Task: estimate the DD-PBE0 on HSE06 geometries result for a Si antisite on the C site adjacent to Al on the Si site (Si$_\text{C}$–Al$_\text{Si}$) in 4H-silicon carbide (4H polytype, charge 0, spin 1/2, on the quasi-cubic site of C and the quasi-cubic site of Si, about C3v symmetry, nucleus: Si with 4 C at 1.90 Å, 3.2 Å from the atom with the most spin) (remark: the isotropic part lacks core polarization).
Answer: isotropic ²⁹Si hyperfine parameter A$_{iso}$ -24.5 MHz and anisotropic HF interaction constant b for ²⁹Si (defined by A∥ = a + 2b) -0.31 MHz